First-principles data

rhombohedral BaBi2Al2O7 (space group R32, #155) (under biaxial strain of -0.75% in the (0001) plane) was studied in AM05, where its volume equals 17.9 Å³ per atom.

Within r2SCAN, orthorhombic Zr2AlSi2 (space group Immm, #71) is found to have a volume of 17.2 Å³ per atom.